When Cu2GeMgSe4 (#121) is calculated with DFT-PBEsol, the atomic volume is 22.3 Å3/atom. When 1T-hafnium disulfide is calculated with r2SCAN+D3(BJ), the atomic volume is 22.2 Å3/atom. When Sr4MgS5 (I4/mmm) is calculated with DFT (r2SCAN), the atomic volume is 25.9 Å3/atom. We ran r2SCAN+SOC on CaScAu2Ga2 (P-3m1) (at 8 GPa) and found that its atomic volume is 18.3 Å3/atom.